First-principles data

Formula; System; Functional; Remark; Result
bare Cu(111); "reaction [C6H4N3]* + Ru(tmm)(CO)3 → [C6H4N3]Ru(tmm)(CO)2* + CO (Ru(tmm)(CO)3 = tricarbonyl(trimethylenemethane)ruthenium) at a full inhibitor layer of benzotriazole (bound by benzotriazole → C6H4N3* + ½ H2; 4.7 per nm²), 1.48 nm² cell, gas at 10 Pa"; transition-state theory on rev-vdW-DF2//r2SCAN+rVV10; "not checked against measurements; from a constrained structure, not a true saddle; the final products' energy is unknown; with estimated vibrations"; "log10 of the net rate per site in s⁻¹ at 150 °C, for this reaction in the absence of competing ones -48.4; log10 of the net rate per site in s⁻¹ at 250 °C, for this reaction in the absence of competing ones -39.4; log10 of the net rate per site in s⁻¹ at 350 °C, for this reaction in the absence of competing ones -33.2"
a-SiO2 with an OH site density of 4.1 sites/nm²; "reaction O-[C3H9Si]* + Co(iPr-amd)2 → O-Co(iPr-amd)* + [C3H9Si]iPr-amd (Co(iPr-amd)2 = bis(N,N'-diisopropylacetamidinato)cobalt) at a full inhibitor layer of (dimethylamino)trimethylsilane (bound by SiMe3(NMe2) + H* → SiC3H9* + C2H7N; 2.8 per nm²), 1.45 nm² cell"; HSE06-D3(BJ)//r2SCAN+rVV10; "not checked against measurements; one patch of a glass that a learned potential made; the slab has a lower form"; reaction energy before product desorption, relative to the separated reactants 1.72 eV
a-HfO2 with an OH site density of 6.7 sites/nm²; "reaction CHO2* + H2O → HCOOH + OH* at a full inhibitor layer of HCOOH (bound by HCOOH + OH* → CHO2* + H2O; 6.7 per nm²), 1.19 nm² cell, gas at 10 Pa"; transition-state theory on rev-vdW-DF2//r2SCAN+rVV10; "r2SCAN+rVV10 missed its lab check on layers' densities and losses; a higher saddle may lie on the way; an unconfirmed saddle; one patch of a glass that a learned potential made; with estimated vibrations"; "Arrhenius Ea of the reaction from the adsorbed state at 250 °C 1.24 eV; log10(k/s⁻¹) from the adsorbed state at 250 °C 3.4; log10 of the back-reaction rate constant in s⁻¹ at 250 °C 7.6; log10 of the probability of reaction per gas-surface collision at 250 °C -8.4"
clean (100)-oriented TiN surface; "tricarbonyl(trimethylenemethane)ruthenium adsorbed on a full inhibitor layer of 1,3-dimethylimidazol-2-ylidene (bound by IMe → C5H7N2* + ½ H2; 3.4 per nm²), 1.78 nm² cell"; transition-state theory on r2SCAN+rVV10; "not checked against measurements; its electronic state is in doubt; with estimated vibrations"; "activation energy for molecular desorption from the Arrhenius equation at 250 °C 0.61 eV; lg(A/s⁻¹) for desorption of the undissociated molecule, T = 250 °C 17.6; decadic logarithm of the molecular desorption rate constant in s⁻¹ at 150 °C 10.3; decadic logarithm of the molecular desorption rate constant in s⁻¹ at 250 °C 11.7; decadic logarithm of the molecular desorption rate constant in s⁻¹ at 350 °C 12.6"
clean (0001) facet of Ru; "reaction HfCp2Me2 → C12H15Hf* + H* (by C-H scission; HfCp2Me2 = bis(cyclopentadienyl)dimethylhafnium) at a full inhibitor layer of butanethiol (bound by BuSH → C4H9S* + ½ H2; 5.7 per nm²), 1.57 nm² cell, gas at 10 Pa"; transition-state theory on r2SCAN+rVV10; "not checked against measurements; from a constrained structure, not a true saddle; the inhibitors move aside, over an unknown barrier; with estimated vibrations"; "Arrhenius Ea of the reaction from the adsorbed state at 250 °C 5.16 eV; log10 A (s⁻¹), reaction from the adsorbed state, 250 °C 10.6; log10(k/s⁻¹) from the adsorbed state at 250 °C -39.2; log10 of the probability of reaction per gas-surface collision at 250 °C -52.7"
clean (110) facet of Mo; "reaction [O]* + MoO2Cl2 → Cl* + [O]MoO2Cl* at a full inhibitor layer of butanoic acid (bound by nPrCOOH → C4H7O* + O* + ½ H2; 3.9 per nm²), 1.54 nm² cell"; r2SCAN+rVV10; "not checked against measurements; what leaves is a radical"; reaction energy from the separated reactants to the separated products 3.26 eV
bare W(110); "reaction [C6H5N]H* + LaCp3 → [C6H5N]La(C5H5)2* + CpH (LaCp3 = tris(cyclopentadienyl)lanthanum) at a full inhibitor layer of aniline (bound by aniline → C6H6N* + ½ H2; 2.7 per nm²), 1.48 nm² cell, gas at 10 Pa"; transition-state theory on optB88-vdW//r2SCAN+rVV10; "not checked against measurements; with estimated vibrations"; log10(k/s⁻¹) from the adsorbed state at 250 °C -2.3
Mo native oxide, modeled as a-MoO3 with 4.1 OH/nm²; "MoO2Cl2 adsorbed on a full inhibitor layer of bis(dimethylamino)dimethylsilane (bound by SiMe2(NMe2)2 + H* → SiC4H12N* + C2H7N; 2.0 per nm²), 1.46 nm² cell, gas at 10 Pa"; transition-state theory on optB88-vdW//r2SCAN+rVV10; "not checked against measurements; one patch of a glass that a learned potential made; with estimated vibrations"; log10 θ_mol,eq (fractional, non-reactive) at 400 °C -8.5
a-Al2O3 with an OH site density of 7.2 sites/nm²; "reaction O-H* + InMe3 → O-InMe2* + CH4 (InMe3 = trimethylindium) at a full inhibitor layer of aniline (bound by aniline + OH* → C6H6N* + H2O; 4.5 per nm²), less one molecule per cell,, 1.11 nm² cell"; r2SCAN+rVV10; "not checked against measurements; one patch of a glass that a learned potential made; the slab has a lower form"; "transition-state energy referenced to the reactants at infinite separation 0.14 eV; barrier height measured from the adsorbed state 1.35 eV; ΔETS = ETS(with inhibitor) − ETS(without inhibitor), best site on each surface 1.09 eV; reaction energy before product desorption, relative to the separated reactants -1.36 eV; reaction energy from the separated reactants to the separated products -1.65 eV"